formula  space group  method  remark  result
WAs2  C2/m  DFT-r2SCAN  -  spectral bandwidth of optical hyperbolicity 0.00 eV; C*_ab 1; perceptual lightness L* 73.1; a* value 0.00; color coordinate b* 1; minimum plasma energy over polarizations 2.24 eV
orthorhombic YAlGe  No. 63  DFT-r2SCAN  -  magnetic moment 0.00 μB/atom
monoclinic La5Se7  No. 12  optB86b-vdW  -  V/N 29.7 Å3/atom
cubic aluminum antimonide  No. 216  AMSET without the carriers' screening of phonons (r2SCAN's bands fitted to HSE06's, with spin-orbit coupling)  -  n-type Seebeck coefficient S (10¹⁹ cm⁻³, 900 K, AMSET) -476 μV/K; polar optical phonon scattering rate of electrons in the pure crystal at 900 K 36.6 per ps; relative contribution of polar optical phonons to electron scattering in the pure crystal at 900 K 59 %; σ (AMSET, n_e = 10¹⁹ cm⁻³, T = 900 K) 88 S/cm
MnP-type nickel monosilicide  No. 62  phonons alone in r2SCAN, at 300 K  -  r2SCAN electron mean free path at 300 K 14.6 nm
trigonal BiInTe  No. 156  r2SCAN+rVV10  -  calculated band gap 0.00 eV
orthorhombic La2Al2Ge  No. 63  DFT-r2SCAN  the magnetic order is undecided  magnetic moment 0.11 μB/atom
triclinic Sb4Cl13F7  No. 1  HSE06 with spin-orbit coupling where it matters, at 300 K  -  m*_DOS,e (HSE06) 0.82 m0
orthorhombic Ti3Zn2Ga  No. 65  DFT-r2SCAN  -  V/N 15.5 Å3/atom
orthorhombic Mg2VN3  No. 36  DFT-r2SCAN  -  theoretical density 3.27 g/cm^3; decomposition energy ΔE_d (compound minus competing phases) -116 meV/atom; cohesive energy 4.90 eV per atom
rhombohedral InSiS3  No. 148  DFT-HSE06  -  calculated minimum direct band gap 2.87 eV; calculated band gap with SOC 2.21 eV
cubic TiCu5  No. 216  DFT-r2SCAN  -  ΔH_f -0.02 eV per atom